Computed values

Sn₃S₂Se₃Te (Cm) was studied in PBE+D3(BJ), where its a equals 13.89 Å, its b-axis lattice constant equals 3.835 Å, its lattice constant c equals 8.966 Å, its ρ equals 5.622 g/cm3, its average nearest-neighbour interatomic distance equals 2.676 Å and its angle β between the conventional lattice vectors a and c equals 103.9 °.
HfTiSi₂O₈ (I4̄m2) was studied in DFT-PBE, where its a equals 6.514 Å and its lattice constant c equals 5.963 Å.
A P-for-C substitution (P_{C}) in Si₂CGe (Pmn2₁) (25% P) was studied in DFT-PBEsol, where its a equals 3.644 Å, its b-axis lattice constant equals 7.193 Å, its lattice constant c equals 4.868 Å, its avg. dopant–NN distance (4 neighbors) equals 2.285 Å and its ΔV/V (per-atom volumes) equals 8.507 %.
Within DFT-PBE, P substituting for S in Mg2SSe (I-4m2) (1 in 8) is found to have an a of 8.215 Å, a lattice constant c of 11.89 Å, an avg. dopant–NN distance (4 neighbors) of 2.555 Å and a ΔV/V (per-atom volumes) of 0.631 %.